formula, system, method, remark, result
regular O atom near the interface of SiO2 on Si0.75Ge0.25(001) strained to Si, "0.5 Å into the amorphous SiO2 from interface 1, total charge +1, reaction: H in a bond of the channel → H on the interface's O", DFT-r2SCAN, one path at one site in one model; the reactants have a lower arrangement; not checked against measurements, activation energy of the forward reaction 1.45 eV; E_FS − E_IS 0.20 eV
an O vacancy near the interface of SiO2 on relaxed Si0.25Ge0.75(001), "0.1 Å into the Si0.25Ge0.75 from interface 1, total charge 0, reaction: Si-Si + H2 → Si-H + H-Si", HISS, one path at one site in one model; may include a change elsewhere in the stack; the reactants have a lower arrangement; not checked against measurements, activation energy of the forward reaction 2.31 eV; E_FS − E_IS -0.04 eV
a regular N atom near the interface of nitrided SiO2 on the polar faces of 4H-SiC, "1.0 Å into the 4H-SiC from interface 2, the C face, (000-1), of 4H-SiC against nitrided SiO2, total charge +1, reaction: H in a bond of the channel → H on the interface's N", DFT-r2SCAN, one path at one site in one model; the reactants have a lower arrangement; not checked against measurements, activation energy of the forward reaction 0.47 eV; E_FS − E_IS -0.30 eV
O vacancy close to the interface between Al2O3 and 4H-SiC(0001), "5.4 Å into the amorphous Al2O3 from interface 1, the Si face, (0001), of 4H-SiC against Al2O3, total charge +1, reaction: H in the O vacancy → the vacancy + H on a nearby anion", HISS, one path at one site in one model; not checked against measurements, activation energy of the forward reaction 2.54 eV
Si dangling bond (back-bonded to two Ge and one O) near the HfO2/SiO2/Si0.75Ge0.25(001) interface with Si0.75Ge0.25 strained to Si, "0.4 Å into the Si0.75Ge0.25 from interface 4, the lower (001) face of Si0.75Ge0.25 against SiO2, total charge 0, reaction: Si-H + H2S → Si-SH + H2", r²SCAN+rVV10, one path at one site in one model; not checked against measurements, activation energy of the forward reaction 1.51 eV
In-centred dangling bond with As₂O₂ back-bonding near the In-terminated InAs(001)/Al2O3 interface, "1.0 Å into the InAs from interface 1, the upper cation-terminated (001) face of InAs against Al2O3, total charge +1, reaction: In-H + H in a bond of the channel → bare In + H2", HISS, one path at one site in one model; the bonds that change differ from those named; not checked against measurements, activation energy of the forward reaction 0.82 eV; barrier height for the reverse reaction 1.73 eV; E_FS − E_IS -0.91 eV
a regular Al-O bond near the interface of Al2SiO5 on GaN(0001), "1.1 Å into the amorphous Al2SiO5 from interface 2, the N face, (000-1), of GaN against Al2SiO5, total charge 0, reaction: Al-O + H2 → Al-H + H-O", DFT-HSE06, one path at one site in one model; the bonds that change differ from those named; not checked against measurements, activation energy of the forward reaction 1.25 eV
regular Si–O bond near the SiO2/GaN interface on the polar faces, "1.3 Å into the amorphous SiO2 from interface 1, the Ga face, (0001), of GaN against SiO2, total charge 0, reaction: among the atoms of Si-O + HCl, a step that breaks O-H and forms O-H", r²SCAN+rVV10, one path at one site in one model; a more direct path may be much lower; not checked against measurements, activation energy of the forward reaction 1.06 eV; barrier height for the reverse reaction 1.26 eV
N dangling bond (backed by two Ga and one Al) near the interface of Si3N4 on the polar faces of Al0.25Ga0.75N, "0.9 Å into the Al0.25Ga0.75N from interface 2, the N face, (000-1), of Al0.25Ga0.75N against Si3N4, total charge 0, reaction: N-H + H′2 → N-H′ + HH′", HISS, one path at one site in one model; not checked against measurements, activation energy of the forward reaction 2.26 eV; barrier height for the reverse reaction 2.26 eV; E_FS − E_IS 0.00 eV
oxygen vacancy near the a-HfO2/a-SiO2 interface (model 2), "1.2 Å into the amorphous SiO2 from interface 1, total charge 0, reaction: Si-Si + H2O → Si-OH + H-Si", HISS, one path at one site in one model; not checked against measurements, activation energy of the forward reaction 2.24 eV; barrier height for the reverse reaction 2.53 eV; E_FS − E_IS -0.30 eV
O vacancy in the near-interface region of amorphous SiO2 on a single MoS2 layer, "3.2 Å into the amorphous SiO2 from interface 1, total charge 0, reaction: Si-Si + H2O → Si-OH + H-Si", HISS, one path at one site in one model; an end point may not be fully relaxed; may include a change elsewhere in the stack; the reactants have a lower arrangement; not checked against measurements, activation energy of the forward reaction 1.21 eV; E_FS − E_IS -1.43 eV
regular Hf–O bond near the HfO2/In-terminated InAs(001) interface, "3.2 Å into the amorphous HfO2 from interface 1, the upper cation-terminated (001) face of InAs against HfO2, total charge 0, reaction: among the atoms of Hf-O + H2, a step that breaks In-O, In-O, O-Hf, O-Hf, Hf-O and H-H and forms In-O, In-H, O-Hf, O-H, O-Hf, Hf-O and Hf-O", DFT-HSE06, one path at one site in one model; a more direct path may be much lower; not checked against measurements, activation energy of the forward reaction 0.85 eV; barrier height for the reverse reaction 0.54 eV
oxygen vacancy near the interface of (0001)-oriented Al0.25Ga0.75N with Al2O3, "4.8 Å into the amorphous Al2O3 from interface 1, the Ga face, (0001), of Al0.25Ga0.75N against Al2O3, total charge 0, reaction: the O vacancy + H2 → 2 H on its cations", HISS, "one path at one site in one model; an end point may not be fully relaxed; more than one step, with one saddle converged; the path dips below its start; not checked against measurements", activation energy of the forward reaction 0.50 eV
O vacancy near the Al2O3/In-terminated InP(001) interface, "2.5 Å into the amorphous Al2O3 from interface 1, the upper cation-terminated (001) face of InP against Al2O3, total charge +1, reaction: H in the O vacancy → the vacancy + H on a nearby anion", DFT-r2SCAN, one path at one site in one model; not checked against measurements, activation energy of the forward reaction 1.77 eV; barrier height for the reverse reaction 0.25 eV; E_FS − E_IS 1.52 eV
an O vacancy near the interface of amorphous Hf0.5Zr0.5O2 on amorphous SiO2, "5.4 Å into the amorphous SiO2 from interface 1, total charge 0, reaction: Si-Si + H2 → Si-H + H-Si", HISS, one path at one site in one model; not checked against measurements, activation energy of the forward reaction 3.51 eV
dangling orbital on arsenic back-bonded to one In and two Ga atoms close to where Al2O3 meets the In0.5Ga0.5As(110) surface, "1.0 Å into the In0.5Ga0.5As from interface 1, the upper (110) face of In0.5Ga0.5As against Al2O3, total charge 0, reaction: among the atoms of As• + HCl, a step that breaks As-Ga, Al-O, Al-O, Al-O, Al-Cl and O-H and forms As-Cl, Ga-O, Al-O, Al-H, O-Al, Al-O and Al-H", DFT-r2SCAN, one path at one site in one model; a more direct path may be much lower; may include a change elsewhere in the stack; the reactants have a lower arrangement; not checked against measurements, activation energy of the forward reaction 2.12 eV
O3≡Ge• dangling bond near the GeO2/Ge(001) interface, "3.7 Å into the amorphous GeO2 from interface 2, total charge 0, reaction: Ge-H + HCl → Ge-Cl + H2", DFT-r2SCAN, one path at one site in one model; an end point may not be fully relaxed; the reactants have a lower arrangement; not checked against measurements, activation energy of the forward reaction 2.37 eV; E_FS − E_IS 0.37 eV